Simulation summary

With rev-vdW-DF2, we obtain for hydrogen interstitial in the subsurface region of Cu(110) (1.8 × 10¹⁴ H atoms/cm², most stable position down to a depth of 2.15 Å) a vibrational frequency of H in the fixed host (lowest of three modes) of 660 cm⁻¹, a vibrational frequency of H in the fixed host (middle of three modes) of 675 cm⁻¹ and a vibrational frequency of H in the fixed host (highest of three modes) of 727 cm⁻¹.